DFT results

crystal & space group & functional & formation energy [eV atom⁻¹] \\
\hline
FeSbS$_2$Te$_2$ & P$\bar{6}$m2, no. 187 & PBEsol & 0.0 \\